ordered In₀.₅Al₀.₅P (R3̄m, No. 166); AM05; density of states within about 0.2 eV of the Fermi level 0.467 states/eV per atom; mean Fermi velocity 5.809 10⁵ m/s
B2 ScAg; WC; density of states within about 0.2 eV of the Fermi level 0.820 states/eV per atom; mean Fermi velocity 4.481 10⁵ m/s
VWSi (F-43m); r²SCAN; density of states within about 0.2 eV of the Fermi level 0.607 states/eV per atom; mean Fermi velocity 3.962 10⁵ m/s; spin polarisation near the Fermi level -19.04 %; largest spin moment on one atom 1.522 μB
titanium monoselenide (P6̄m2, No. 187), lattice fixed to that of TiS; r²SCAN+rVV10; density of states within about 0.2 eV of the Fermi level 0.157 states/eV per atom; mean Fermi velocity 2.853 10⁵ m/s
hcp hafnium (P6₃/mmc, No. 194); LDA; density of states within about 0.2 eV of the Fermi level 0.813 states/eV per atom; mean Fermi velocity 3.794 10⁵ m/s
hcp Re (P63/mmc), +1.2% biaxial strain in the (0001) plane; PBE; density of states within about 0.2 eV of the Fermi level 0.878 states/eV per atom; energy relative to the unstrained cell 9.624 meV/atom; mean in-plane stress, positive in tension 8.002 GPa
AuCuSn₂ (P3̄m1, No. 164); r²SCAN; density of states within about 0.2 eV of the Fermi level 0.307 states/eV per atom; mean Fermi velocity 11.83 10⁵ m/s; shear modulus (Hill average) 32.11 GPa; Young's modulus (Hill average) 86.03 GPa; elastic constant C11 121.0 GPa; elastic constant C12 79.26 GPa
alpha-tin, (001) plane strained biaxially by +4.5%, remaining dimensions unchanged; LDA (VWN); density of states within about 0.2 eV of the Fermi level 0.148 states/eV per atom
B2 TiRe; PBEsol; density of states within about 0.2 eV of the Fermi level 0.748 states/eV per atom; mean Fermi velocity 6.261 10⁵ m/s; shear modulus (Hill average) 86.37 GPa; Young's modulus (Hill average) 232.4 GPa; elastic constant C11 388.6 GPa; elastic constant C12 181.5 GPa
epsilon-ZrH2 (I4/mmm), at 16 GPa; LDA; density of states within about 0.2 eV of the Fermi level 0.152 states/eV per atom; mean Fermi velocity 5.354 10⁵ m/s; Drude plasma energy (mean over directions) 4.120 eV; Drude plasma energy (in the basal plane) 4.037 eV; Drude plasma energy (along c) 4.282 eV; resistivity times mean free path, ρλ (mean over directions) 18.48 10⁻¹⁶ Ω m²
AlB2-type yttrium diboride, under biaxial strain of -2.4% in the (0001) plane; WC; density of states within about 0.2 eV of the Fermi level 0.349 states/eV per atom; mean Fermi velocity 5.979 10⁵ m/s; energy relative to the unstrained cell 17.70 meV/atom; mean in-plane stress, positive in tension -10.04 GPa
Mo₂SiP (P6̄m2, No. 187); r²SCAN; density of states within about 0.2 eV of the Fermi level 0.444 states/eV per atom; mean Fermi velocity 4.499 10⁵ m/s; shear modulus (Hill average) 129.1 GPa; Young's modulus (Hill average) 323.4 GPa; elastic constant C11 320.0 GPa; elastic constant C12 117.4 GPa
Co₂HfSi₂ (I4/mmm, No. 139); SCAN; density of states within about 0.2 eV of the Fermi level 0.406 states/eV per atom
blue gold (AuIn₂), under biaxial strain of +1% in the (111) plane; PBEsol; density of states within about 0.2 eV of the Fermi level 0.347 states/eV per atom; mean Fermi velocity 11.37 10⁵ m/s; Drude plasma energy (mean over directions) 7.292 eV; Drude plasma energy (in the basal plane) 7.338 eV; Drude plasma energy (along c) 7.199 eV; resistivity times mean free path, ρλ (mean over directions) 11.40 10⁻¹⁶ Ω m²
beta1-Cu₃Al (Fm3̄m, No. 225), under biaxial strain of +1.6% in the (001) plane; LDA (VWN); density of states within about 0.2 eV of the Fermi level 0.263 states/eV per atom; mean Fermi velocity 11.91 10⁵ m/s
MgCu2-type SrAl₂ (Fd3̄m, No. 227); r²SCAN; density of states within about 0.2 eV of the Fermi level 0.471 states/eV per atom; Drude plasma energy (mean over directions) 5.346 eV; resistivity times mean free path, ρλ (mean over directions) 13.35 10⁻¹⁶ Ω m²
CoAl₅ (P2/m, No. 10); r²SCAN; density of states within about 0.2 eV of the Fermi level 0.325 states/eV per atom; shear modulus (Hill average) 70.77 GPa; Young's modulus (Hill average) 177.2 GPa; Drude plasma energy (mean over directions) 5.184 eV; resistivity times mean free path, ρλ (mean over directions) 14.66 10⁻¹⁶ Ω m²; Poisson's ratio (Hill average) 0.252
Hf2Ge (I4/mcm), at 9 GPa; PBEsol; density of states within about 0.2 eV of the Fermi level 0.377 states/eV per atom; Drude plasma energy (mean over directions) 3.915 eV; Drude plasma energy (in the basal plane) 3.059 eV; Drude plasma energy (along c) 5.222 eV; resistivity times mean free path, ρλ (mean over directions) 17.26 10⁻¹⁶ Ω m²; resistivity times mean free path, ρλ (in the basal plane) 25.57 10⁻¹⁶ Ω m²
BaSn (Cmcm, No. 63); TPSS; density of states within about 0.2 eV of the Fermi level 0.444 states/eV per atom; mean Fermi velocity 2.953 10⁵ m/s
Pt2Si (I4/mmm), +3% biaxial strain in the (001) plane; revPBE; density of states within about 0.2 eV of the Fermi level 0.495 states/eV per atom; mean Fermi velocity 5.882 10⁵ m/s; energy relative to the unstrained cell 12.27 meV/atom; mean in-plane stress, positive in tension -1.103 GPa
Ir₂RhPt (P4mm, No. 99); r²SCAN; density of states within about 0.2 eV of the Fermi level 1.015 states/eV per atom; mean Fermi velocity 5.082 10⁵ m/s; shear modulus (Hill average) 169.7 GPa; Young's modulus (Hill average) 432.7 GPa; elastic constant C11 592.1 GPa; elastic constant C12 158.1 GPa
hcp Mg (P63/mmc), at 1 GPa; LDA (remark: doubtful); density of states within about 0.2 eV of the Fermi level 0.348 states/eV per atom
Na (Im-3m); rVV10; density of states within about 0.2 eV of the Fermi level 0.443 states/eV per atom; mean Fermi velocity 10.91 10⁵ m/s; Drude plasma energy (mean over directions) 6.179 eV; resistivity times mean free path, ρλ (mean over directions) 13.55 10⁻¹⁶ Ω m²; vs experiment: plasma energy 5.91 eV (from optical plasma edge, core polarisation neglected)
LaRu₂Si₂ (I4/mmm, No. 139); PBEsol; density of states within about 0.2 eV of the Fermi level 0.440 states/eV per atom; shear modulus (Hill average) 77.92 GPa; Young's modulus (Hill average) 196.6 GPa; elastic constant C11 254.4 GPa; elastic constant C12 130.1 GPa; elastic constant C13 79.79 GPa
NaZnSb (P4/nmm); PBEsol; density of states within about 0.2 eV of the Fermi level 0.108 states/eV per atom
Ru2GeTi (P4/mmm); PBEsol (remark: doubtful); density of states within about 0.2 eV of the Fermi level 0.280 states/eV per atom
rock-salt zinc sulphide (Fm3̄m, No. 225); PBE+D3(BJ) (remark: doubtful); density of states within about 0.2 eV of the Fermi level 0.113 states/eV per atom
hexagonal close-packed potassium; PBEsol; density of states within about 0.2 eV of the Fermi level 0.735 states/eV per atom; mean Fermi velocity 7.930 10⁵ m/s; shear modulus (Hill average) 1.34 GPa; Young's modulus (Hill average) 3.59 GPa; energy relative to the bcc structure 2.11 meV/atom; Poisson's ratio (Hill average) 0.339; vs experiment: K (bcc, Im-3m): shear modulus 1.3 GPa, Young's modulus 3.54 GPa (90 K), Poisson's ratio 0.35
Mo₃Al₅ (P4/mmm, No. 123), lattice fixed to that of Nb₃Al₅; r²SCAN; density of states within about 0.2 eV of the Fermi level 0.801 states/eV per atom
IrPt (P6̄m2, No. 187); PBEsol; density of states within about 0.2 eV of the Fermi level 1.673 states/eV per atom; mean Fermi velocity 3.384 10⁵ m/s; Drude plasma energy (mean over directions) 7.177 eV; Drude plasma energy (in the basal plane) 7.192 eV; Drude plasma energy (along c) 7.149 eV; resistivity times mean free path, ρλ (mean over directions) 4.594 10⁻¹⁶ Ω m²
Li₃Ga₂ (R3̄m, No. 166), shear strain of +5.4% between the [0001] and [112̄0] directions; RPBE+SOC; density of states within about 0.2 eV of the Fermi level 0.180 states/eV per atom
Ag₃In (Pmm2, No. 25); r²SCAN; density of states within about 0.2 eV of the Fermi level 0.277 states/eV per atom